Calculations on tetragonal WK2Br5Cl (space group I4mm, No. 107) with DFT (PBEsol) (remark: doubtful: it includes the strain energy of another functional's geometry) yield an energy of mixing from K2WCl6 and K2WBr6 in the Fm-3m structure of 2.602 meV/atom.
With DFT (PBE), we obtain for tetragonal WK2Br2Cl4 (space group I4/mmm, No. 139) (remark: doubtful: the cell and its end members may not have kept one structure) an energy of mixing from K2WCl6 and K2WBr6 in the Fm-3m structure of 1.646 meV/atom.